Computed values

We ran r²SCAN on HSE06 geometries on a Rh_Ga center in wurtzite GaN (+1 charge state, S = 1/2, symmetry close to C1) and found that its total spin population on the Ga atoms is 0.04 electrons, its total spin population on the N atoms is 0.40 electrons and its total spin population on the Rh atoms is 0.55 electrons.

We ran r²SCAN+rVV10 on the reaction O-H* + SnMe4 → O-SnMe3* + CH4 (first ligand exchange) on hydroxylated α-cristobalite SiO2(101) (single silanols, 4.9 OH/nm²) (A_cell = 1.63 nm²) and found that its highest occupied orbital energy E_HOMO of the unreacted slab (vacuum level at zero) is -8.31 eV, its slab ε_LUMO referenced to the vacuum level (before reaction) is -1.59 eV and its Δμ_z per cell at the TS relative to the surface before reaction (z along the outward normal) is 0.68 e Å.

When H at the coincidence interface of Ir(111) with N-terminated WC-type TaN(0001) (one solute atom per 1.02 nm², matched at 16:13 surface cells, rotated by 13.9°, TaN strained by 2.7% and 2.7%) is calculated with r2SCAN (remark: this method missed its lab check; an idealized interface, with no sites tried inside the TaN; the fracture surfaces are metastable), the change in Griffith work of interfacial separation per solute atom (Rice-Wang, negative if embrittling), solute on the TaN fracture surface is -0.86 eV and the change in Griffith work of interfacial separation due to the solute, per unit area, solute on the TaN free surface after cleavage is -0.13 J/m2.

When a Ni_Sn center in tetragonal rutile SnO2 (charge +1, spin 1/2, about C2v symmetry, nucleus: Sn with 6 O at 2.02 to 2.30 Å, 2.3 Å from the atom with the most spin, mean of 2 alike) is calculated with DD-PBE0 on HSE06 geometries (remark: the isotropic part lacks core polarization), the a_iso(¹¹⁹Sn) is 71.8 MHz and the A_dip(¹¹⁹Sn) (A∥ = A_iso + 2A_dip) is 4.83 MHz.

We ran harmonic transition-state theory on rev-vdW-DF2 on the reaction BH3* → BH2* + H* on Mo(321) precovered with 10.8 F per nm² (1.11 nm² cell) (remark: this method missed its lab check on clean surfaces' barriers) and found that its log10 of the reverse reaction rate per site in s⁻¹ at unit coverages and 300 °C is 10.8.

We ran r²SCAN+rVV10 on rev-vdW-DF2 geometries on an ordered monolayer of the phosphonic acid C10H6F17O3P (R-PO(OH)2 → RPO3* + H2, R = 1H,1H,2H,2H-perfluorodecyl) on bare NiAl(110) (remark: this kind of calculation missed its lab check) and found that its surface coverage that minimizes the energy per molecule (out of 2.47, 2.89 and 3.46) is 3.46 molecules/nm².

When the reaction HI* → H* + I* on Ru(0001) precovered with 2.9 tmm per nm² (1.02 nm² cell, tmm: trimethylenemethane) is calculated with optB88-vdW//rev-vdW-DF2 (remark: the same calculation in rev-vdW-DF2 missed its lab check on clean surfaces' barriers; the clean surface's value is doubtful; it binds differently on the clean surface), the transition-state destabilization relative to the clean surface, both energies referenced to the gas (positive = less stable) is 0.84 eV.

When an O atom (bonded to 3 Al at 1.75 to 1.82 Å; 3.4 Å from the defect's centre; 2.1 Å into the amorphous Al2O3 from the interface) at interstitial H (charge +1; 0.3 Å into the amorphous Al2O3 from the interface) in a stack of As-terminated In0.5Ga0.5As(001)/Al2O3 heterostructure is calculated with HSE06 ΔSCF (remark: atoms' shifts narrowly missed their lab check; one small model of the interface; the alloy is an ordered stand-in; includes a wider rearrangement of the stack), the oxygen 1s binding energy minus its average over the interior of the amorphous Al2O3 lacking the defect is 0.34 eV.